DFT results

At the r2SCAN meta-GGA level, the L21 ScPd2In (111) surface (terminated by Pd over In and, on the other side, terminated by Sc over Pd) shows an average surface formation energy of 1.46 J m⁻² and a directionally averaged mean tensile surface stress f of 1.3 N/m. At the r²SCAN+U level, the (001) surface of Sr2Ti6O13 in C2/m (ending in Sr (out of SrTi) over O and, on the other side, ending in O over Ti (out of SrTi) and O) shows an average surface formation energy of 1.09 J m⁻², a bulk CBM minus lowest unoccupied surface-state energy of 0.40 eV and a directionally averaged mean tensile surface stress f of 0.8 N/m. At the r2SCAN meta-GGA level, the GdMn4Al8 (100) surface in #139 (terminated by GdAl4 over Al and, on the other side, terminated by Al over Al and 4 Mn) shows an average surface formation energy of 1.46 J m⁻² and a directionally averaged mean tensile surface stress f of 0.6 N/m. According to r2SCAN meta-GGA, the hexagonal BaAl2O4 (0001) surface in #173 (terminated by BaO over Ba3O3 and, on the other side, terminated by 3 Al over AlO3) has an average surface formation energy of 1.21 J m⁻², an occupied surface-state energy referenced to the valence band top of 0.80 eV and a directionally averaged mean tensile surface stress f of 0.0 N/m.